Simulation summary

Ti₄Rh₈Ni₃Pd (I4/mmm) / GGA-PBEsol / cell volume per atom: 13.2 A^3/atom
ordered Ta₀.₂₅Nb₀.₇₅S₂ (R-3m) / r²SCAN (remark: doubtful: it includes the strain energy of another functional's geometry) / heat of formation: -1.19 eV/atom
MgRhIn2 (Cmcm), (001) surface, 16.8 Å film / HSE / density of electronic states g(E) within roughly 0.2 eV on either side of the Fermi level: 0.409 states/eV per atom
V₄Mo₃ (R-3m) / r²SCAN+SOC / cell volume per atom: 14.2 A^3/atom
CaB₂F₈ (C2/m) / N12-SX / calculated band gap: 10.54 eV
NiBi₂F₈, 2D sheet / GGA-PBEsol / largest atomic spin magnetic moment: 1.662 μ_B
LiCa₂NSe (P4/mmm), O on the N site (O_N), site fraction 1/8 / r²SCAN+rVV10 / calculated largest energy gap near the Fermi level: 1.143 eV / calculated E_LUMO − E_HOMO: 0.000 eV
(100) RbK₂OsO₄ surface (I-4m2), film thickness 6.3 Å / LDA+SOC (remark: doubtful: it includes the strain energy of another functional's geometry) / E_surf: 0.49 J/m2
FeNi2GeO6 (R3), neutral Fe vacancy, 40-atom cell / r²SCAN / mean outward NN displacement Δr around the defect: 0.107 Å / largest atomic shift in the host crystal: 0.150 Å
Mg₂SiO₄ (P-3m1), Pt on the Mg site (Pt_Mg) (site 2 of 2), 12.5% Pt doping / HSE / a: 5.983 Å / length of lattice vector c: 4.845 Å / average distance from the dopant site to its 6 nearest neighbors: 2.238 Å / relative change in mean atomic volume: 2.953 %
CoPt2 (Cmcm), (001) surface, 9.5 Å film / GGA-PBEsol / average nearest-neighbor distance: 2.587 Å / slab thickness d between the centres of the outermost atoms: 7.611 Å / shortest interatomic distance: 2.493 Å
Hf3Zr2VN6 (P4mm), neutral Hf vacancy (site 3 of 3), 48-atom cell / MS0 (remark: not the ground state; doubtful) / total spin magnetic moment of the cell: 8.916 μ_B
Hf₃Ti₇Ga₃Sb₃ (P-62m), neutral Sb vacancy defect (Vac_Sb), pure-element reservoirs, 32-atom supercell / GGA-PBEsol / energy of formation: 3.90 eV
GaSe (P-6m2), Sn substituting for Se (site 1 of 2), 1 in 16 / HSE06+D3(BJ) (remark: doubtful: it includes the strain energy of another functional's geometry) / ΔE_sub: 3.56 eV
LaIr₂GaGe (P4/nmm), neutral Ga self-interstitial (Gaᵢ), pure-element reservoirs, 30-atom supercell / r²SCAN / energy of formation: 2.87 eV
NbMoN (P4/nmm), neutral Mo vacancy, 24-atom cell, from the pure elements / HSE (remark: doubtful: it includes the strain energy of another functional's geometry) / energy of formation: 3.89 eV
SrMg2Y (P4/mmm), (110) surface, 8.4 Å film / HSE / density of electronic states g(E) within roughly 0.2 eV on either side of the Fermi level: 1.133 states/eV per atom
Mg2MnO3 (Immm), Al substituting for Mn, 1 in 6 / GGA-PBEsol (remark: doubtful: it relaxed to a cell whose proportions differ from the given one's by over 8%) / ΔE_sub: -1.37 eV
TaV₂MoO₆ (P1), N on the O site (N_O) (site 2 of 2), site fraction 1/18 / r²SCAN+D3(BJ)-ATM (remark: doubtful: it includes the strain energy of another functional's geometry) / ΔE_sub: 2.53 eV
Ta2Ru3Co3 (Pmm2), Fe substituting for Co (site 1 of 2), 1 in 12 / r²SCAN+rVV10 / DOS spin polarization near E_F: -37.21 % / largest atomic spin magnetic moment: 2.526 μ_B
Ni₆TiSi₂Ge₂ (Amm2) / HSEsol / cell volume per atom: 11.8 A^3/atom
Ti₄BTe₂ (I4/m), neutral Ti-on-Te antisite (Ti_Te), pure-element reservoirs, 28-atom supercell / PET-OMAD-S (machine-learned potential) / energy of formation: 2.70 eV
Cd₄O₂SeS (I-4) / HSE / effective mass of electrons: 0.13 m_0
SrCu₂SnSb₂ (P-3m1), Ge on the Sb site (Ge_Sb), site fraction 1/8 / r²SCAN+SOC / density of electronic states g(E) within roughly 0.4 eV on either side of the Fermi level: 0.226 states/eV per atom
CoCl₃ (R-3), 2D sheet, layer number N = 1 / rev-vdW-DF2 / electron affinity: 5.53 eV
lithium niobate-type MgTiO₃, Ge on the Mg site (Ge_Mg), site fraction 1/8 / DD-RSH-CAM / calculated largest energy gap near the Fermi level: 3.632 eV / calculated E_LUMO − E_HOMO: 3.632 eV; vs measured: undoped MgTiO3 (geikielite, R-3): band gap 3.7 eV
(100) Sn₂HgBi₂ surface (P-1), film thickness 4.4 Å / HSE (remark: doubtful: it includes the strain energy of another functional's geometry) / E_surf: 0.27 J/m2
Ta₅Pt₃ (Cmmm) / r²SCAN / cell volume per atom: 16.8 A^3/atom
Ca4Ni3Bi8 (P-4m2), neutral Ca vacancy (11-fold site), 30-atom cell / HISS / density of electronic states g(E) within roughly 0.4 eV on either side of the Fermi level: 0.437 states/eV per atom
OsO2Cl2 (Fmmm) / rev-vdW-DF2 (remark: doubtful: it relaxed to a cell whose proportions differ from the given one's by over 8%) / density of electronic states g(E) within roughly 0.4 eV on either side of the Fermi level: 0.661 states/eV per atom
In3Al2NP4 (Cm), neutral Li interstitial, 30-atom cell, from the pure elements / GGA-PBEsol / energy of formation: -0.22 eV
TaAl₆, film with its surfaces parallel to the (101) planes, t_film ≈ 8 Å, surface ∥ parent {771}_cubic, outermost Al → Cu / HSEsol / calculated band gap: 0.00 eV